Compound	Space group	System	Functional	Remark	Result
Zr₂Cr₃Si₄	P2₁/c, #14	-	r2SCAN	-	Cr–Si nearest-neighbor distance 2.41 Å; Zr–Si nearest-neighbor distance 2.67 Å
Mn₄Al₃	C2/m, #12	-	r2SCAN	-	Mn 3d PDOS at E_F (states/eV/Mn atom) 0.93; Al 3p PDOS at E_F (states/eV/Al atom) 0.30
URhGa	P6̄2m, #189	-	r2SCAN	-	plasma frequency ω_p 1.37 eV; Fermi-surface rms average of v_F 1.30 ×10⁵ m/s; ρ_0λ product 38.4 ×10⁻¹⁶ Ω m²; lowest plasma frequency ω_p 1.34 eV; largest principal value of ω_p 1.42 eV; resistivity scaling figure of merit ρλ for the best axis 35.7 ×10⁻¹⁶ Ω m²
SrZnGa₃	I4̄m2, #119	-	r2SCAN	-	reflectivity at 450 nm 60 %; reflectivity at 550 nm 60 %; reflectivity at 633 nm 55 %; reflectivity at 650 nm 54 %
Sc6SiAs2S3	C2/m	-	r2SCAN	-	avg. Bader charge (Sc) 1.65 e; avg. Bader charge (Si) -1.88 e; avg. Bader charge (As) -1.75 e; avg. Bader charge (S) -1.52 e
TaNbPdAu	P4mm, #99	-	r2SCAN	elastically unstable	stiffness coefficient c11 178 GPa; stiffness coefficient c12 276 GPa; stiffness coefficient c13 162 GPa; stiffness coefficient c33 305 GPa; stiffness coefficient c44 84.3 GPa; stiffness coefficient c66 61.7 GPa
EuAgAs	P63/mmc	-	r2SCAN	-	theoretical band gap E_g of the nonmetallic spin channel 0.45 eV
K₂MgZrSe₄	P2/m, #10	-	r2SCAN+rVV10	-	number of electrons in occupied 3p states per K atom 6.0; barycentre of the filled part of the K 3p band referenced to the valence band edge E_v -13.51 eV; number of electrons in occupied 4d states per Zr atom 2.6; number of electrons in occupied 4p states per Se atom 5.0; barycentre of the filled part of the Se 4p band referenced to the valence band edge E_v -1.90 eV
K₃CeNp₂O₉	Cm, #8	-	r2SCAN	-	formation energy relative to the convex hull 44 meV atom⁻¹; crystal binding energy relative to isolated atoms 5.70 eV atom⁻¹; density 6.08 g cm⁻³; formation energy per atom including spin-orbit coupling -3.006 eV atom⁻¹
K₃Cu₂PuCl₉	C2/m, #12	-	r2SCAN+rVV10	-	theoretical band gap E_g of the nonmetallic spin channel 2.46 eV
Li3Ca2RuO6	C2/m	-	r2SCAN	-	atomic volume 11.1 A^3/atom
EuInF₆	Fm3̄m, #225	Eu-151 Mossbauer data	r2SCAN	-	Eu Mössbauer isomer shift with respect to EuF₃ 2.0 mm/s
Sc₂AuIn	Fm3̄m, #225	Au-197 Mossbauer data	r2SCAN	-	Au quadrupole splitting 0.00 mm/s
Sr₂AgIn₇	P4̄m2, #115	-	r2SCAN	-	density 6.46 g cm⁻³
Ca₂AtBr₃	R3̄m, #166	-	HSE06	-	theoretical energy band gap 4.72 eV
GaAl₁₄Si	Amm2, #38	-	r2SCAN	-	bare intraband plasma frequency ħω_p 9.48 eV; smallest principal Drude plasma energy ħω_p 9.20 eV; energy of the lowest-lying plasmon 16.06 eV; −ε_1/ε_2 at 633 nm 2.6; solar absorptance α_s (opaque) 8 %; fraction of daylight transmitted by a 10-nm-thick film 7 %